TiNbCN (P-3m1) (on the lattice of TiMoCN) was studied in HSE, where its density of electronic states g(E) within roughly 0.2 eV on either side of the Fermi level equals 0.268 states/eV per atom.
Within MVS, Re2CoAl3 (P4/mmm) is found to have a density of electronic states g(E) within roughly 0.2 eV on either side of the Fermi level of 0.744 states/eV per atom.
Within HSE, TaMo6 (R-3m) is found to have a density of electronic states g(E) within roughly 0.2 eV on either side of the Fermi level of 0.344 states/eV per atom.
Within AM05, La2AgIn3 (Cm) is found to have a density of electronic states g(E) within roughly 0.2 eV on either side of the Fermi level of 0.755 states/eV per atom.
CaCu4In (F-43m) was studied in rSCAN, where its density of electronic states g(E) within roughly 0.2 eV on either side of the Fermi level equals 0.444 states/eV per atom.
MgHf2In (Fm-3m) was studied in r2SCAN-L, where its density of electronic states g(E) within roughly 0.2 eV on either side of the Fermi level equals 0.767 states/eV per atom and its average band velocity magnitude at EF equals 3.520 10⁵ m/s.
Within LDA (VWN), NbMo5 (Cmmm) is found to have a density of electronic states g(E) within roughly 0.2 eV on either side of the Fermi level of 0.553 states/eV per atom.
CrMo4 (R-3m) was studied in WC, where its density of electronic states g(E) within roughly 0.2 eV on either side of the Fermi level equals 0.686 states/eV per atom.